Simulation summary

Calculations on BST50 (space group Fm3̄m, no. 225) with PBE (remark: doubtful) yield a m_h* (harmonic average over directions) of 1.163 m0. With PBE, we obtain for LuNaSSe (space group I4₁md, no. 109) (ε_[110] = +0.5%, uniaxial) a m_h* (harmonic average over directions) of 0.528 m0, an energy relative to the unstrained structure of 0.150 meV per atom and a uniaxial stress (+ tensile, − compressive) of 0.416 GPa. With LDA, we obtain for xanthoconite (silver thioarsenite) (ε_[001] = -2%, uniaxial) a m_h* (harmonic average over directions) of 0.823 m0. Calculations on cesium germanium triiodide (space group R3m, no. 160) (biaxially strained by -0.5% in the (112̄0) plane) with PBEsol yield a m_h* (harmonic average over directions) of 0.142 m0, an energy relative to the unstrained structure of 0.173 meV per atom and a mean biaxial stress (tension positive) of -0.136 GPa.